Simulation summary

(100)-oriented monoclinic Be2S3Zn surface (space group #9) by DFT-r2SCAN => surface energy 0.60 J/m²
monoclinic Ag2CdSSe3Si (space group #8) by HSEsol => formation energy -0.48 eV per atom
monoclinic Al4As5In (space group #4) by DFT-r2SCAN => magnetic moment 0.00 μB per atom
(010)-oriented orthorhombic SbSc2Si surface (space group #63) by the study of adsorption in HSE06+D4 (starting from r²SCAN's structures) => adsorption energy of O by HSE06+D4 -0.11 eV
monoclinic InSSe (space group #14) by HSE06 with spin-orbit coupling => calculated band gap 2.08 eV
ZnAl8As6Se4 (space group C222) by r²SCAN+rVV10 => formation energy -0.73 eV per atom
rhombohedral FGa2InO4 (space group #166) by DFT-HSE06 => calculated band gap 3.76 eV
trigonal Pt2Zn (space group #164) by DFT-r2SCAN => formation energy -0.40 eV per atom
TiMoN2 (space group Pnma) by DFT-r2SCAN => volume 9.7 Å³ per atom
tetragonal Cu2GeMgSe4 (space group #121) by DFT-r2SCAN => density 4.96 g/cm³, energy above competing phases 18 meV/atom, cohesive energy 3.52 eV/atom
monoclinic As2Ba2Sr (space group #14) by DD-r²SCANH with spin-orbit coupling => calculated band gap 1.85 eV
orthorhombic CaIn2Pt (space group #63) by DFT-r2SCAN => magnetic moment 0.00 μB per atom
hexagonal Co5Th (space group #191) by DFT-r2SCAN => root-mean-square Fermi velocity 2.80 10⁵ m/s, plasma frequency along a 3.14 eV, plasma frequency along b 3.14 eV, plasma frequency along c 3.94 eV
trigonal AgBTi (space group #164) by DFT-r2SCAN => density 7.02 g/cm³, energy above competing phases 77 meV/atom, cohesive energy 5.10 eV/atom, states at Fermi level 0.44 per eV per atom
Zr5Pd4CuSn5 (space group Imm2) by DFT-r2SCAN => formation energy -0.75 eV per atom
Zr4Tl2C3 (space group R-3m) by DFT-r2SCAN => magnetic moment 0.00 μB per atom
monoclinic C3Mo2V2 (space group #12) by DFT-r2SCAN => bulk modulus 254 GPa
tetragonal Br2Cl14CsMg5Rb5 (space group #107) by r²SCAN+rVV10 => density 3.12 g/cm³, energy above competing phases 25 meV/atom, cohesive energy 3.54 eV/atom
rhombohedral InPSZn (space group #160) by r²SCAN+rVV10 => flatness of the equilibrium shape 1, mean surface energy of the equilibrium shape 0.69 J/m²
monoclinic CaN10Nb4Ti2 (space group #11) by DFT-r2SCAN => volume 12.1 Å³ per atom
monoclinic O4Pr2SiTe (space group #14) by DFT-r2SCAN (remark: 4f moments left out) => magnetic moment 0.00 μB per atom
FeNiGa6 (space group Pmn21) by r²SCAN+rVV10 => bulk modulus 101 GPa
triclinic Al16Li16S2Se37Zn8 (space group #1) by r²SCAN+rVV10 => density 3.76 g/cm³, energy above competing phases 40 meV/atom, cohesive energy 3.73 eV/atom
monoclinic B2BaBiKO6 (space group #12) by r²SCAN+rVV10, without spin-orbit coupling, averaged at 300 K, over all directions => mean hole mass 1.39 mₑ
hexagonal B4Re3 (space group #194) by DFT-r2SCAN => bulk modulus 359 GPa
MgFeIr2 (space group Fm-3m) by DFT-r2SCAN => formation energy -0.30 eV per atom
(010)-oriented AlBW MAB phase surface by DFT-r2SCAN => surface energy 2.13 J/m²
monoclinic Cu5S3 (space group #12), spin polarisation off by DFT-r2SCAN => volume 16.0 Å³ per atom
zinc-blende AlN by derived from VASP (r²SCAN), and from the RPA on the lowest face (on RPBE's orbitals, with r²SCAN's relaxation) => Griffith toughness by the RPA 1.29 MPa √m
orthorhombic Ba2FeS4 (space group #62) by r²SCAN+rVV10 => magnetic moment 0.00 μB per atom
GeS2 (space group I-43m), (211) surface by r²SCAN+rVV10 => surface energy 0.45 J/m²
(0001)-oriented rhombohedral C3Hg2Ti4Tl surface (space group #160) by DFT-r2SCAN => surface energy 0.47 J/m²